DFT results

With PBEsol ΔSCF on r2SCAN+rVV10 geometries, we obtain for a Cl atom (bonded to Mo, and to Al of the surface; one of 2 alike) of intact adsorbed MoO2Cl2 on clean NiAl(110) surface (adsorbed at a surface density of 1.08 × 10¹⁴ per cm²) (remark: its lab check passed, but had no case like this) a core-level Cl 2p3/2 binding energy (from the Fermi level, calibrated to one measured line) of 198.56 eV.